Computed values

Q: What does DFT (r2SCAN) give for an O atom (bonded to 2 In and 2 Zn; 3.58 Å from the defect) at an O vacancy holding two H (charge +2; as one H on metal and a hydroxyl; the missing O was bonded to 2 In, 1 Ga and 1 Zn; nearest metals In at 2.0 Å, In at 2.2 Å, Ga at 2.2 Å, Zn at 2.9 Å and Ga at 3.4 Å) in In-Ga-Zn oxide (amorphous, 3:1:2 metal atomic ratio) (remark: not checked against measurements; a learned potential made the glass; without the cell's charged background, about 0.2 eV higher per unit of positive charge; with the core hole its sign may differ)?
A: The O 1s BE shift (initial state only) vs. mean O BE of the defect-free film is 0.38 eV and the initial-state chemical shift of the O 1s XPS binding energy from the same atom's defect-free value is 0.00 eV.

Q: What does DFT (r2SCAN) give for interstitial H (charge -1) in In-Ga-O in the amorphous phase (In:Ga at. ratio 1:2) (remark: not checked against measurements; a learned potential made the glass; without the cell's charged background, about 0.2 eV higher per unit of positive charge; with the core hole its sign may differ; some sites include a lasting rearrangement of the glass; most sites probably have a lower form)?
A: The initial-state O 1s core-electron binding energy shift (ΔCEBE) from the same atoms in the defect-free host, averaged over O within 4 Å of the defect, mean of 8 sites sampled is -0.14 eV, the initial-state chemical shift of the O 1s binding energy (average for neighbouring O atoms up to 4 Å from the defect, relative to their own defect-free values, lower end of the range over 8 sites) is -0.25 eV and the initial-state O 1s BE shift (avg. over O within 4 Å of the defect vs. same atoms without it, max. of 8 sites) is 0.03 eV.

Task: estimate the DFT (r2SCAN) result for an O atom (bonded to 2 In, 1 Ga and 1 Zn; 3.88 Å from the defect) at interstitial H (charge +1; as a hydroxyl; nearest metals In at 2.7 Å, In at 2.8 Å, Zn at 2.9 Å, In at 3.2 Å and In at 3.6 Å) in reduced-density amorphous InGaZnO$_{4}$ (ρ = 4.75 g cm⁻³) (remark: not checked against measurements; a learned potential made the glass; includes a lasting rearrangement of the glass; without the cell's charged background, about 0.2 eV higher per unit of positive charge; with the core hole its sign may differ).
Answer: O 1s BE shift (initial state only) vs. mean O BE of the defect-free film 0.58 eV and initial-state chemical shift of the O 1s XPS binding energy from the same atom's defect-free value 0.02 eV

Task: estimate the DFT (r2SCAN) result for an O atom (bonded to 1 In, 1 Ga and 2 Zn; 2.72 Å from the defect) at an O vacancy holding one H (charge +1; as H on metal; the missing O was bonded to 1 In and 3 Zn; nearest metals Zn at 1.8 Å, In at 2.1 Å, Zn at 2.3 Å, Zn at 2.5 Å and Zn at 3.6 Å) in In-Ga-Zn oxide (amorphous, 1:1:2 metal atomic ratio) (remark: not checked against measurements; a learned potential made the glass; without the cell's charged background, about 0.2 eV higher per unit of positive charge; with the core hole its sign may differ).
Answer: O 1s BE shift (initial state only) vs. mean O BE of the defect-free film 0.65 eV and initial-state chemical shift of the O 1s XPS binding energy from the same atom's defect-free value 0.52 eV

Task: estimate the DFT (r2SCAN) result for an O atom (bonded to 3 In and 1 Ga; 3.71 Å from the defect) at interstitial H (charge +1; as a hydroxyl; nearest metals Zn at 2.4 Å, Zn at 2.4 Å, In at 2.7 Å, In at 3.4 Å and Ga at 3.5 Å) in In-Ga-Zn oxide (amorphous, 2:2:1 metal atomic ratio) (remark: not checked against measurements; a learned potential made the glass; without the cell's charged background, about 0.2 eV higher per unit of positive charge; with the core hole its sign may differ).
Answer: O 1s BE shift (initial state only) vs. mean O BE of the defect-free film 0.25 eV and initial-state chemical shift of the O 1s XPS binding energy from the same atom's defect-free value 0.01 eV

Q: What does DFT (r2SCAN) give for an O atom (bonded to 1 Ga and 2 Zn; 2.73 Å from the defect) at an O vacancy holding one H (charge -1; as H on metal; the missing O was bonded to 2 Ga and 2 Zn; nearest metals Ga at 1.8 Å, Ga at 2.2 Å, Zn at 2.4 Å, Zn at 2.6 Å and Zn at 2.9 Å) in In-Ga-Zn oxide (amorphous, 1:3:6 metal atomic ratio) (remark: not checked against measurements; a learned potential made the glass; metals trap two of the electrons, and in HSE06 such forms are almost never as stable as charge +1; without the cell's charged background, about 0.2 eV higher per unit of positive charge; with the core hole its sign may differ)?
A: The O 1s BE shift (initial state only) vs. mean O BE of the defect-free film is -0.41 eV and the initial-state chemical shift of the O 1s XPS binding energy from the same atom's defect-free value is -0.11 eV.

Q: What does DFT (r2SCAN) give for an O atom (bonded to 1 In, 1 Ga and 2 Zn; 3.28 Å from the defect) at an O vacancy (charge 0; the missing O was bonded to 1 In, 1 Ga and 1 Zn; nearest metals Ga at 1.4 Å, Zn at 1.5 Å, In at 2.8 Å, Ga at 3.3 Å and Zn at 3.5 Å) in In-Ga-Zn oxide (amorphous, 1:1:4 metal atomic ratio) (remark: not checked against measurements; a learned potential made the glass; with the core hole its sign may differ)?
A: The O 1s BE shift (initial state only) vs. mean O BE of the defect-free film is 0.35 eV and the initial-state chemical shift of the O 1s XPS binding energy from the same atom's defect-free value is -0.03 eV.

Task: estimate the DFT (r2SCAN) result for an O atom (bonded to 1 In, 1 Ga and 2 Zn; 3.78 Å from the defect) at an O vacancy holding two H (charge +2; as one H on metal and a hydroxyl; the missing O was bonded to 3 In and 1 Zn; nearest metals In at 2.0 Å, Zn at 2.1 Å, In at 2.3 Å, In at 2.7 Å and Ga at 3.1 Å) in In-Ga-Zn oxide (amorphous, 4:2:3 metal atomic ratio) (remark: not checked against measurements; a learned potential made the glass; without the cell's charged background, about 0.2 eV higher per unit of positive charge; with the core hole its sign may differ).
Answer: O 1s BE shift (initial state only) vs. mean O BE of the defect-free film 0.35 eV and initial-state chemical shift of the O 1s XPS binding energy from the same atom's defect-free value -0.54 eV

Q: What does DFT (r2SCAN) give for an O atom (bonded to 2 Ga and 1 Zn; 3.22 Å from the defect) at an O vacancy (charge +2; the missing O was bonded to 3 Ga; nearest metals Ga at 2.5 Å, Ga at 2.6 Å, Ga at 2.8 Å, Zn at 3.5 Å and Ga at 3.6 Å) in amorphous In-Ga-Zn oxide (In:Ga:Zn = 1:2:1) (remark: not checked against measurements; a learned potential made the glass; includes a lasting rearrangement of the glass; without the cell's charged background, about 0.2 eV higher per unit of positive charge; with the core hole its sign may differ)?
A: The O 1s BE shift (initial state only) vs. mean O BE of the defect-free film is 0.45 eV and the initial-state chemical shift of the O 1s XPS binding energy from the same atom's defect-free value is 0.30 eV.

Q: What does DFT (r2SCAN) give for an O atom (bonded to 1 In and 2 Ga; 2.80 Å from the defect) at an O vacancy holding one H (charge -1; as H on metal; the missing O was bonded to 1 Ga and 2 Zn; nearest metals Zn at 1.6 Å, Ga at 1.6 Å, Zn at 2.2 Å, Zn at 2.6 Å and In at 3.3 Å) in In-Ga-Zn oxide (amorphous, 2:1:1 metal atomic ratio) (remark: not checked against measurements; a learned potential made the glass; the structure isn't a minimum in HSE06; it may ionize in a larger cell; metals trap two of the electrons, and in HSE06 such forms are almost never as stable as charge +1; without the cell's charged background, about 0.2 eV higher per unit of positive charge; with the core hole its sign may differ)?
A: The O 1s BE shift (initial state only) vs. mean O BE of the defect-free film is 0.24 eV and the initial-state chemical shift of the O 1s XPS binding energy from the same atom's defect-free value is 0.01 eV.

Task: estimate the DFT (r2SCAN) result for an O atom (bonded to 3 Ga; 2.64 Å from the defect) at interstitial H (charge -1; as H on metal; nearest metals Ga at 1.6 Å, Ga at 2.0 Å, Ga at 2.4 Å, In at 3.1 Å and Ga at 3.2 Å) in amorphous In-Ga oxide (In:Ga = 1:5) (remark: not checked against measurements; a learned potential made the glass; usually not the lowest form at this charge; without the cell's charged background, about 0.2 eV higher per unit of positive charge; with the core hole its sign may differ).
Answer: O 1s BE shift (initial state only) vs. mean O BE of the defect-free film 0.01 eV and initial-state chemical shift of the O 1s XPS binding energy from the same atom's defect-free value -0.04 eV

Q: What does DFT (r2SCAN) give for an O atom (of a hydroxyl; neighbours Ga at 1.86 Å (which has 4 O), Ga at 1.96 Å (5 O); H at 0.989 Å; 0.99 Å from the defect) at interstitial H (charge -1; as a hydroxyl; nearest metals Ga at 2.4 Å, Ga at 2.4 Å, Ga at 2.4 Å, Ga at 2.5 Å and Ga at 2.8 Å) in In-Ga-Zn oxide (amorphous, 1:4:1 metal atomic ratio) (remark: not checked against measurements; a learned potential made the glass; it may ionize in a larger cell; metals trap two of the electrons, and in HSE06 such forms are almost never as stable as charge +1; without the cell's charged background, about 0.2 eV higher per unit of positive charge; with the core hole its sign may differ)?
A: The O 1s BE shift (initial state only) vs. mean O BE of the defect-free film is 0.85 eV and the initial-state chemical shift of the O 1s XPS binding energy from the same atom's defect-free value is 0.73 eV.

Q: What does DFT (r2SCAN) give for an O atom (bonded to 2 Ga and 1 Zn; to 1 In, 2 Ga and 1 Zn without the defect; 2.63 Å from the defect) at an O vacancy holding one H (charge -1; as H on metal; the missing O was bonded to 2 In, 1 Ga and 1 Zn; nearest metals Ga at 1.8 Å, In at 1.9 Å, Zn at 2.6 Å, In at 3.0 Å and Ga at 3.6 Å) in In-Ga-Zn oxide (amorphous, 1:3:2 metal atomic ratio) (remark: not checked against measurements; a learned potential made the glass; it may ionize in a larger cell; metals trap two of the electrons, and in HSE06 such forms are almost never as stable as charge +1; without the cell's charged background, about 0.2 eV higher per unit of positive charge; with the core hole its sign may differ)?
A: The O 1s BE shift (initial state only) vs. mean O BE of the defect-free film is 0.57 eV and the initial-state chemical shift of the O 1s XPS binding energy from the same atom's defect-free value is -0.07 eV.

Task: estimate the DFT (r2SCAN) result for an O atom (bonded to 2 In and 1 Ga; 2.77 Å from the defect) at an O vacancy holding one H (charge +1; as H on metal; the missing O was bonded to 3 In and 1 Ga; nearest metals In at 2.2 Å, In at 2.3 Å, Zn at 2.8 Å, In at 2.8 Å and Ga at 3.3 Å) in In-Ga-Zn oxide (amorphous, 4:1:1 metal atomic ratio) (remark: not checked against measurements; a learned potential made the glass; without the cell's charged background, about 0.2 eV higher per unit of positive charge; with the core hole its sign may differ).
Answer: O 1s BE shift (initial state only) vs. mean O BE of the defect-free film -0.08 eV and initial-state chemical shift of the O 1s XPS binding energy from the same atom's defect-free value 0.03 eV

Task: estimate the DFT (r2SCAN) result for an O atom (bonded to 3 In and 1 Ga; 3.57 Å from the defect) at an O vacancy (charge +2; the missing O was bonded to 3 In and 1 Ga; nearest metals Ga at 1.9 Å, In at 2.3 Å, In at 2.5 Å, In at 2.5 Å and In at 3.4 Å) in In-Ga-O in the amorphous phase (In:Ga at. ratio 3:1) (remark: not checked against measurements; a learned potential made the glass; includes a lasting rearrangement of the glass; without the cell's charged background, about 0.2 eV higher per unit of positive charge; with the core hole its sign may differ).
Answer: O 1s BE shift (initial state only) vs. mean O BE of the defect-free film 0.58 eV and initial-state chemical shift of the O 1s XPS binding energy from the same atom's defect-free value -0.06 eV

Task: estimate the DFT (r2SCAN) result for an O atom (bonded to 3 In and 1 Zn; 2.72 Å from the defect) at an O vacancy holding two H (charge 0; as two H on metals; the missing O was bonded to 1 In and 3 Zn; nearest metals Zn at 1.9 Å, Zn at 1.9 Å, In at 2.1 Å, Zn at 2.2 Å and In at 3.6 Å) in In-Ga-Zn oxide (amorphous, 5:1:6 metal atomic ratio) (remark: not checked against measurements; a learned potential made the glass; with the core hole its sign may differ).
Answer: O 1s BE shift (initial state only) vs. mean O BE of the defect-free film 0.09 eV and initial-state chemical shift of the O 1s XPS binding energy from the same atom's defect-free value 0.09 eV

Task: estimate the DFT (r2SCAN) result for an O atom (bonded to 1 In, 1 Ga and 1 Zn; 2.55 Å from the defect) at an O vacancy holding two H (charge 0; as two H on metals; the missing O was bonded to 2 In and 1 Zn; nearest metals In at 2.0 Å, Zn at 2.3 Å, In at 2.4 Å, Ga at 2.8 Å and Ga at 3.4 Å) in In-Ga-Zn oxide (amorphous, 3:2:1 metal atomic ratio) (remark: not checked against measurements; a learned potential made the glass; with the core hole its sign may differ).
Answer: O 1s BE shift (initial state only) vs. mean O BE of the defect-free film -0.43 eV and initial-state chemical shift of the O 1s XPS binding energy from the same atom's defect-free value 0.30 eV

Task: estimate the DFT (r2SCAN) result for an O atom (bonded to 1 Ga and 2 Zn; to 2 Ga and 2 Zn without the defect; 3.70 Å from the defect) at interstitial H (charge -1; as a hydroxyl; nearest metals Ga at 2.3 Å, Zn at 2.3 Å, Zn at 2.4 Å, Zn at 2.6 Å and Zn at 2.7 Å) in Ga-Zn-O in the amorphous phase (Ga:Zn at. ratio 1:2) (remark: not checked against measurements; a learned potential made the glass; metals trap two of the electrons, and in HSE06 such forms are almost never as stable as charge +1; includes a lasting rearrangement of the glass; without the cell's charged background, about 0.2 eV higher per unit of positive charge; with the core hole its sign may differ).
Answer: O 1s BE shift (initial state only) vs. mean O BE of the defect-free film -0.29 eV and initial-state chemical shift of the O 1s XPS binding energy from the same atom's defect-free value -0.50 eV

Task: estimate the DFT (r2SCAN) result for an O atom (bonded to 1 Ga and 3 Zn; 3.00 Å from the defect) at an O vacancy holding one H (charge -1; as H on metal; the missing O was bonded to 2 Ga and 2 Zn; nearest metals Ga at 1.3 Å, Zn at 1.8 Å, Zn at 2.1 Å, Zn at 3.2 Å and Zn at 3.4 Å) in amorphous Ga-Zn oxide (Ga:Zn = 1:1) (remark: not checked against measurements; a learned potential made the glass; metals trap two of the electrons, and in HSE06 such forms are almost never as stable as charge +1; without the cell's charged background, about 0.2 eV higher per unit of positive charge; with the core hole its sign may differ).
Answer: O 1s BE shift (initial state only) vs. mean O BE of the defect-free film -0.36 eV and initial-state chemical shift of the O 1s XPS binding energy from the same atom's defect-free value -0.16 eV

Q: What does DFT (r2SCAN) give for an O atom (bonded to 3 Ga; 3.84 Å from the defect) at an O vacancy (charge 0; the missing O was bonded to 3 Ga; nearest metals Ga at 1.5 Å, Ga at 1.7 Å, Ga at 2.2 Å, Ga at 3.3 Å and Ga at 3.5 Å) in a-Ga$_{2}$O$_{3}$ (remark: not checked against measurements; a learned potential made the glass; with the core hole its sign may differ)?
A: The O 1s BE shift (initial state only) vs. mean O BE of the defect-free film is -0.23 eV and the initial-state chemical shift of the O 1s XPS binding energy from the same atom's defect-free value is 0.04 eV.

Task: estimate the DFT (r2SCAN) result for an O atom (bonded to 1 In and 2 Zn; to 1 In and 3 Zn without the defect; 3.76 Å from the defect) at interstitial H (charge -1; as H on metal; nearest metals Zn at 1.6 Å, Zn at 1.8 Å, Zn at 2.3 Å, Zn at 3.1 Å and In at 3.3 Å) in In-Zn-O in the amorphous phase (In:Zn at. ratio 1:2) (remark: not checked against measurements; a learned potential made the glass; usually not the lowest form at this charge; includes a lasting rearrangement of the glass; without the cell's charged background, about 0.2 eV higher per unit of positive charge; with the core hole its sign may differ).
Answer: O 1s BE shift (initial state only) vs. mean O BE of the defect-free film -0.42 eV and initial-state chemical shift of the O 1s XPS binding energy from the same atom's defect-free value -0.41 eV